crystal	case	method	remark	result
SiFI3 on the Si-terminated (111) surface of CoSi2	-	RPBE//rev-vdW-DF2	the same calculation in rev-vdW-DF2 missed its lab check	adsorption energy (negative values indicate binding) 0.32 eV; formation energy relative to HF(g), SiH4(g), HI(g) and H2(g) -2.50 eV
Sr(C5Me5)2 adsorbed on α-cristobalite SiO2(101) with 4.9 single silanols per nm²	non-dissociative adsorption, θ = 0.61 nm⁻²	HSE06-D3//r²SCAN+rVV10	the same calculation in r2SCAN+rVV10 missed its lab check; at best metastable, as a reacted form is lower in r2SCAN+rVV10	E_ads (negative for stable adsorption) -1.35 eV
(3-aminopropyl)triethoxysilane adsorbed on Si(100)-(2×1), with one Cl on each dimer atom	coverage 0.42 per nm², intact	ωB97M-V//r²SCAN+rVV10	not checked against measurements	E_ads (negative for stable adsorption) -1.10 eV
NiCp2 adsorbed on amorphous HfO2 with 6.7 OH per nm²	non-dissociative adsorption, θ = 0.84 nm⁻²	rev-vdW-DF2//r²SCAN+rVV10	not checked against measurements; one small patch, and a learned potential made the glass	E_ads (negative for stable adsorption) -0.88 eV
CH2 adsorbed on hydroxylated α-Al2O3(0001), with 15.3 bridging OH per nm²	coverage 0.73 per nm², intact	r²SCAN+rVV10	not checked against measurements; at best metastable, as a reacted form is lower in r2SCAN+rVV10	E_ads (negative for stable adsorption) -1.35 eV
Hf(NEtMe)4 adsorbed on β-Si3N4(0001) with 6.0 NH2 and 6.0 NH per nm²	non-dissociative adsorption, θ = 0.67 nm⁻²	RPBE-D3//r²SCAN+rVV10	not checked against measurements	E_ads (negative for stable adsorption) -0.94 eV